Simulation summary

## zinc-blende aluminum nitride(110) slab, 9.3 Å thin film
DFT-PBE results
surface energy per unit area: 2.22 J/m2

## Sc-Co-Sn compound ScCoSn (Fmmm, no. 69), (110) surface, 6.8 Å thin film
DFT-PBEsol results
DOS near EF (about ±0.2 eV): 0.866 states/eV per atom

## Fe4Co, (100) film, about 11 Å thick ({211} on the underlying cubic axes)
DFT-PBE results
WF: 4.15 eV

## magnesium zinc selenide MgZnSe2 (R3m, no. 160)
DFT-PBEsol results
remark: without LO-TO splitting
top zone-centre optical mode: 293 cm^-1